First-principles data

1. Li5Nb2O8 in P1: r2SCAN mass density 3.68 g cm⁻³, decomposition energy (negative if stable) 120 meV per atom, cohesive energy 5.35 eV/atom
2. monoclinic YGaMoO₆ in P2₁, no. 4: r2SCAN mean atomic volume 11.9 Å^3/atom